DFT results

Formula	Symmetry	Functional	Modulus of elasticity in shear [GPa]	Young's modulus E [GPa]	Poisson ratio	Mass per unit volume [g/cm3]	Bulk modulus of elasticity [GPa]	Universal anisotropy index (5G_V/GR + KV/KR − 6)
La2MgIr2	C2/c, no. 15	DFT (r2SCAN)	28.9	77.6	0.34	9.74	83.0	0.53